Calculated properties

δ-TaN in No. 225, isolated H solute atom by r2SCAN meta-GGA → misfit volume of substitutional hydrogen on the nitrogen sublattice 6.2 Å³